orthorhombic PtSi2Zr (space group Pmn21), (100) surface, 8.1 Å film by DFT (PBEsol) => mean nearest-neighbor separation 2.532 Å, distance between the top and bottom atomic planes of the slab 6.279 Å, shortest interatomic distance d_min 2.461 Å
tetragonal BiCaFZn (space group P4/nmm), (100) surface, 8.4 Å film by DFT (r2SCAN) => mean nearest-neighbor separation 2.454 Å, distance between the top and bottom atomic planes of the slab 6.991 Å, shortest interatomic distance d_min 2.186 Å
HgSnTi2, (110)-oriented film, about 7 Å thick ({101} on the underlying tetragonal axes), with Pb for the outermost Hg by DFT (PBEsol) => mean nearest-neighbor separation 2.844 Å, thickness t measured between outermost atomic centres 5.550 Å, distance from a substituted site to the nearest host atom in the film 2.947 Å
orthorhombic indium monoselenide (space group Pnnm), (010) surface, 5.5 Å film by DFT (PBEsol) => mean nearest-neighbor separation 2.750 Å, distance between the top and bottom atomic planes of the slab 3.054 Å, shortest interatomic distance d_min 2.750 Å
α-gallium oxide, (0001) surface, 9.1 Å film by DFT (PBE) => mean nearest-neighbor separation 1.900 Å, distance between the top and bottom atomic planes of the slab 6.977 Å, shortest interatomic distance d_min 1.798 Å
chromium tribromide, atomically thin sheet by DFT (PBEsol) => mean nearest-neighbor separation 2.478 Å, thickness t measured between outermost atomic centres 2.839 Å, unit-cell edge length a 6.287 Å, mean interatomic distance between bromine and its 2 nearest neighbouring atoms 2.478 Å
tetragonal Co2NiSi6 (space group I4/mmm), (101) surface, 14.8 Å film by DFT (PBE) => mean nearest-neighbor separation 2.302 Å, distance between the top and bottom atomic planes of the slab 13.93 Å, shortest interatomic distance d_min 2.254 Å
bismuth-I, (0001) surface, 15.5 Å film by DFT (PBEsol) => mean nearest-neighbor separation 3.069 Å, distance between the top and bottom atomic planes of the slab 13.38 Å, shortest interatomic distance d_min 3.069 Å